Simulation summary

Ba8 Hf1 O24 Ti7 in I4mm, hole-type charge carriers
functional: r2SCAN + SOC
Seebeck coefficient at 600 K (doping 1e+18 per cm³): 717 μV/K
Seebeck coefficient at 600 K (doping 1e+19 per cm³): 519 μV/K
Seebeck coefficient at 600 K (doping 1e+20 per cm³): 322 μV/K
Seebeck coefficient at 600 K (doping 1e+21 per cm³): 132 μV/K